When the reaction SiH4(g) → SiH3* + H* (dissociative adsorption) at two atoms of one trimer (bare As and bare As) on clean InAs(111)B-(2×2) surface (surface cell area 1.92 nm²) is calculated with transition-state theory on RPBE//r²SCAN+rVV10 (remark: r2SCAN+rVV10 missed its lab check on barriers), the base-10 logarithm of the per-site rate (s⁻¹, per free site) of barrier crossing from the gas at 1 Torr and 400 °C is -10.9, the base-10 logarithm of the per-site rate (s⁻¹, per free site) of barrier crossing from the gas at 1 Torr and 550 °C is -8.2 and the base-10 logarithm of the per-site rate (s⁻¹, per free site) of barrier crossing from the gas at 1 Torr and 700 °C is -6.4.
We ran RPBE//r²SCAN+rVV10 on the reaction OH* + N2H4 → NHNH2* + H2O (surface group's replacement) on hydroxylated rutile SnO2(110), with 4.7 terminal OH and 4.7 bridging OH per nm² (1.29 nm² cell) (remark: not checked against measurements; sensitive to the slab's thickness) and found that its adsorption energy before reaction, E(adsorbed) − E(separated) is -0.17 eV, its E_rxn at the most stable site found (separated products vs. separated reactants) is 0.23 eV and its E_rxn with the gaseous product still adsorbed, relative to the separated reactants is 0.34 eV.